{"formula": "Si (silicon)", "sg": "Fd-3m", "case": "under a constant hydrostatic pressure of 4 GPa, in tension along [100], other stresses relaxed, stress and strain counted from the hydrostatic state", "xc": "r²SCAN", "d(Si–Si) (most elongated Si–Si bond, tensile strain ε = 0%) [Å]": 2.326, "d(Si–Si) (most elongated Si–Si bond, tensile strain ε = 1%) [Å]": 2.329, "d(Si–Si) (most elongated Si–Si bond, tensile strain ε = 2.5%) [Å]": 2.335, "d(Si–Si) (most elongated Si–Si bond, tensile strain ε = 5%) [Å]": 2.345, "d(Si–Si) (most elongated Si–Si bond, tensile strain ε = 7.5%) [Å]": 2.356, "d(Si–Si) (most elongated Si–Si bond, tensile strain ε = 10%) [Å]": 2.369}
{"formula": "CoSi2", "sg": "Fm-3m", "case": "fluorite-type structure, in tension along [100], other stresses relaxed", "xc": "r²SCAN", "remark": "run without spin, though a magnetic state lies lower at the highest stress", "d(Si–Si) (most elongated Si–Si bond, tensile strain ε = 12.5%) [Å]": 2.988}